DFT results

tetragonal YPt<sub>2</sub>Cu<sub>2</sub> (100) surface (I4/mmm, #139), 3.7 Å thick film by r2SCAN → mean distance to the nearest neighbour 2.505 Å, distance between the film's outermost nuclei 2.251 Å, shortest distance between two atoms 2.369 Å
hexagonal TlCoCl<sub>3</sub> (10-10) surface (P6<sub>3</sub>/mmc, #194), 17.6 Å thick film by PBEsol → work function 5.19 eV
trigonal ordered Sr<sub>0.25</sub>Ca<sub>0.75</sub>Cu (P3m1, #156), point defect Ni<sub>Cu</sub> (site 2 of 4), 1-in-16 replacement by r2SCAN+rVV10 → density of states within about 0.4 eV of the Fermi level 0.586 states/eV per atom
tetragonal AgCu<sub>7</sub> (110) surface (P4/mmm, #123), 3.7 Å thick film by r2SCAN → density of states within about 0.2 eV of the Fermi level 0.305 states/eV per atom
cubic NbIr<sub>7</sub> (Fm-3m, #225), neutral point defect Va<sub>Ir</sub> (next to 10 Ir and 2 Nb), supercell of 32 atoms by r2SCAN → density of states within about 0.4 eV of the Fermi level 0.759 states/eV per atom
tetragonal ordered Ga<sub>0.25</sub>Al<sub>0.75</sub>P<sub>0.5</sub>As<sub>0.5</sub> (P-4m2, #115), neutral point defect Va<sub>Al</sub> (next to 2 As and 2 P), supercell of 32 atoms by PBEsol → mean outward shift of the defect site's first shell of neighbours -0.132 Å, largest shift of a host atom 0.236 Å
hexagonal WS<sub>2</sub>O (P6/mmm, #191) by PBEsol → density of states within about 0.4 eV of the Fermi level 0.370 states/eV per atom
Ca2NiC2 (P-3m1), neutral Ni vacancy, 30-atom cell by r2SCAN → density of states within about 0.4 eV of the Fermi level 0.489 states/eV per atom
monoclinic RbFeSe<sub>2</sub> (C2/c, #15), point defect P<sub>Se</sub>, 1-in-16 replacement by SCAN0 → net spin moment of the cell 1 μB, largest spin moment on one atom 3.820 μB
orthorhombic LaYTe<sub>2</sub>O<sub>2</sub> (Aea2, #41) by SevenNet-0 (machine-learned potential) → transverse speed of sound in a polycrystal 2.083 km/s, elastic Debye temperature 247.1 K
rhombohedral ordered InP<sub>0.75</sub>As<sub>0.25</sub> (11-20) surface (R3m, #160), 6.3 Å thick film by r2SCAN+D4 → ionization energy 5.35 eV
Ga6Al2N5P3 (Cm), Si substituting for P (site 3 of 3), 1 in 6 by r2SCAN → lattice constant a 12.90 Å, lattice constant b 3.355 Å, lattice constant c 11.89 Å, mean distance from the doped site to its 4 nearest neighbours 2.268 Å, change in volume per atom 0.288 %
hexagonal Cu<sub>3</sub>Zn (P6<sub>3</sub>/mmc, #194), point defect Ni<sub>Zn</sub>, 1-in-6 replacement by BEEF-vdW (remark: doubtful) → density of states within about 0.4 eV of the Fermi level 0.317 states/eV per atom
tetragonal CrAu<sub>3</sub> (I4/mmm, #139), neutral point defect Va<sub>Au</sub> (site 2 of 3), supercell of 32 atoms by PBEsol → mean outward shift of the defect site's first shell of neighbours -0.043 Å, largest shift of a host atom 0.093 Å
tetragonal Sr<sub>2</sub>CuNi<sub>3</sub>Sb<sub>4</sub> (P-4m2, #115), neutral point defect C<sub>i</sub>, 30-atom cell, μ<sub>i</sub> = μ<sub>i</sub>(pure element) by PBEsol → formation energy 2.63 eV
graţianite (MnBi<sub>2</sub>S<sub>4</sub>), neutral point defect Va<sub>Bi</sub> (7-fold site), 28-atom cell, μ<sub>i</sub> = μ<sub>i</sub>(pure element) by HSE06 (remark: not the ground state; doubtful: it includes the strain energy of another functional's geometry) → formation energy 3.62 eV